DFT results

## cubic metallic rhodium (space group Fm-3m), 1/2⟨110⟩ edge dislocation with an C interstitial, Burgers vector 1/2⟨110⟩, line along ⟨112⟩, glide plane (111), one defect per 9.3 Å of line
RPBE on PBEsol geometries results
remark: the same calculation in r2SCAN missed its lab check in other metals
dislocation binding energy E_b (E_b > 0 means attraction): 0.63 eV